DFT results

When lanthanum zinc aluminum silicide (La2Zn4Al3Si) (C222, #21) is calculated with AM05, the near-Fermi-level density of states (DOS, window half-width ≈ 0.4 eV) is 0.287 states/eV per atom.
When a Ge-on-Bi substitution in silver bismuth antimonide (Ag4BiSb) (F-43m, #216) (sublattice concentration 1/4) is calculated with HSE, the near-Fermi-level density of states (DOS, window half-width ≈ 0.4 eV) is 0.350 states/eV per atom.
We ran HSE on a neutral vacant Bi site in intermetallic BaCuBi (P-6m2, #187) (periodic cell with 24 atoms) and found that its near-Fermi-level density of states (DOS, window half-width ≈ 0.4 eV) is 0.389 states/eV per atom.
When a neutral vacant Hf site (9-fold site) in hafnium tantalum molybdenum silicide (Hf2TaMoSi2) (Pmn2_1, #31) (periodic cell with 24 atoms) is calculated with HSE, the near-Fermi-level density of states (DOS, window half-width ≈ 0.4 eV) is 0.347 states/eV per atom.
We ran vdW-DF-C09 on intermetallic SrLaIr (P2_1/m, #11) and found that its near-Fermi-level density of states (DOS, window half-width ≈ 0.4 eV) is 0.559 states/eV per atom.
When a neutral vacant Pt site (site 2 of 4) in intermetallic Ta2Pt9Ag (P4/mmm, #123) (periodic cell with 24 atoms) is calculated with GGA-PBEsol, the near-Fermi-level density of states (DOS, window half-width ≈ 0.4 eV) is 0.425 states/eV per atom.
We ran DFT-LDA on an Al-on-Si substitution (site 2 of 3) in Ru7Ge2Si5 (P4/mmm, #123) (20% Al doping) and found that its near-Fermi-level density of states (DOS, window half-width ≈ 0.4 eV) is 0.230 states/eV per atom.
When 4Hb-TaSe2 (P63/mmc) is calculated with MS-PBEl, the near-Fermi-level density of states (DOS, window half-width ≈ 0.4 eV) is 0.532 states/eV per atom.
When a neutral Al vacancy (site 4 of 4) in FeAl5 (P21/m) (36-atom cell) is calculated with HSE, the near-Fermi-level density of states (DOS, window half-width ≈ 0.4 eV) is 0.261 states/eV per atom.
When scandium carbide (Sc8C5) (C2/m, #12) is calculated with MGGAC, the near-Fermi-level density of states (DOS, window half-width ≈ 0.4 eV) is 0.414 states/eV per atom.
When intermetallic TiPd4Al3 (R-3m, #166) is calculated with HSE, the near-Fermi-level density of states (DOS, window half-width ≈ 0.4 eV) is 0.367 states/eV per atom.
We ran GGA-PBEsol on a neutral vacant N site (site 2 of 3) in Ga4N3As (Pmn2_1, #31) (periodic cell with 32 atoms) and found that its near-Fermi-level density of states (DOS, window half-width ≈ 0.4 eV) is 0.175 states/eV per atom.
We ran HSE on a neutral vacant La site in lanthanum rhodium platinum phosphide (La2Rh3PtP4) (C222, #21) (periodic cell with 30 atoms) and found that its near-Fermi-level density of states (DOS, window half-width ≈ 0.4 eV) is 0.383 states/eV per atom.
We ran GGA-PBEsol on an In-on-Mg substitution in intermetallic MgPt2Al (I4/mmm, #139) (sublattice concentration 1/8) and found that its near-Fermi-level density of states (DOS, window half-width ≈ 0.4 eV) is 0.321 states/eV per atom.
We ran WC on a Sn-on-vanadium substitution in A15 V3Pd (sublattice concentration 1/24) and found that its near-Fermi-level density of states (DOS, window half-width ≈ 0.4 eV) is 1.258 states/eV per atom.
We ran optB88-vdW on a substitutional Ta impurity (site 1 of 2) in Ti (C2/m, #12) (sublattice concentration 1/36) and found that its near-Fermi-level density of states (DOS, window half-width ≈ 0.4 eV) is 1.473 states/eV per atom.
We ran HISS on francium gallium phosphide (FrGaP) (Immm, #71) and found that its near-Fermi-level density of states (DOS, window half-width ≈ 0.4 eV) is 0.069 states/eV per atom.
We ran r²SCAN on a Bi-on-Hf substitution in hafnium germanide (Hf2Ge) (I4/mcm, #140) (sublattice concentration 1/16) and found that its near-Fermi-level density of states (DOS, window half-width ≈ 0.4 eV) is 0.397 states/eV per atom.
When a Pd-on-Pt substitution (next to 10 Pt and 2 Sc) in intermetallic ScPt7 (Fm-3m, #225) (sublattice concentration 1/28) is calculated with r²SCAN, the near-Fermi-level density of states (DOS, window half-width ≈ 0.4 eV) is 0.901 states/eV per atom.
We ran r²SCAN on a Cd-on-Zn substitution (12-fold site) in barium zinc silicide (BaZn6Si2) (P4/mmm, #123) (sublattice concentration 1/24) and found that its near-Fermi-level density of states (DOS, window half-width ≈ 0.4 eV) is 0.251 states/eV per atom.
When tungsten rhenium sulfide (WReS4) (Pmmn, #59) is calculated with vdW-DF3-opt2, the near-Fermi-level density of states (DOS, window half-width ≈ 0.4 eV) is 0.400 states/eV per atom.
When a Ge-on-Si substitution in manganese cobalt silicide (Mn2Co3Si) (Cmmm, #65) (sublattice concentration 1/6) is calculated with r²SCAN, the near-Fermi-level density of states (DOS, window half-width ≈ 0.4 eV) is 0.589 states/eV per atom, the degree of spin polarisation around EF is 42.58 %, the total magnetization of the cell is 54.99 μ_B and the largest atomic spin magnetic moment is 3.373 μ_B.
When Mg2Cr2Fe4B7C (Fmmm) (close pair) is calculated with r²SCAN (remark: doubtful: the cells may be in different spin or electronic states, so their differences needn't come from the stated change), the near-Fermi-level density of states (DOS, window half-width ≈ 0.4 eV) is 0.465 states/eV per atom, the degree of spin polarisation around EF is 2.49 % and the total magnetization of the cell is 16.2 μ_B.
We ran r2SCAN+SOC on intermetallic Ti2Ga5 (P4/mbm, #127) and found that its near-Fermi-level density of states (DOS, window half-width ≈ 0.4 eV) is 0.511 states/eV per atom.